DFT results

* Ge2SiC [Pmn2_1]: LDA density of states within about 0.4 eV of the Fermi level 0.253 states/eV per atom
* TaTi3Si4 [Pmmm], neutral Ta vacancy, 32-atom host supercell: LAK density of states within about 0.4 eV of the Fermi level 0.531 states/eV per atom
* MnRh2Ti [Fm-3m], neutral Rh vacancy, 32-atom cell: r2SCAN density of states within about 0.4 eV of the Fermi level 0.330 states/eV per atom, spin polarisation near the Fermi level 24.31 %, net spin moment of the cell 37.05 μB, largest spin moment on one atom 3.934 μB
* Hf3AlN [Cmcm], Cl dopant on a N site, substituted fraction x = 1/6: rSCAN density of states within about 0.4 eV of the Fermi level 0.425 states/eV per atom
* WTiMo2S8 [P-6m2]: optB88-vdW density of states within about 0.4 eV of the Fermi level 0.153 states/eV per atom
* HfSTe [P-6m2], neutral Te-on-S antisite defect, 24-atom host supercell: LDA density of states within about 0.4 eV of the Fermi level 0.558 states/eV per atom
* molybdenum monophosphide (MoP) [P3m1], at a (0001) biaxial strain of -0.8%: WC density of states within about 0.4 eV of the Fermi level 0.393 states/eV per atom
* MgTi2O4 [Cmcm]: revPBE density of states within about 0.4 eV of the Fermi level 0.435 states/eV per atom
* HfTi3N4 [Cmmm], under +1% of biaxial strain in the (001) plane ({110} on the underlying cubic axes): PBE density of states within about 0.4 eV of the Fermi level 0.418 states/eV per atom
* VWCN [R3m]: PBE density of states within about 0.4 eV of the Fermi level 0.493 states/eV per atom
* InGa6As2Sb5 [R3m], Se dopant on a Sb site (site 2 of 5), with 5% selenium: r2SCAN density of states within about 0.4 eV of the Fermi level 0.083 states/eV per atom
* ThCoSn [P-62m]: AM05 density of states within about 0.4 eV of the Fermi level 0.560 states/eV per atom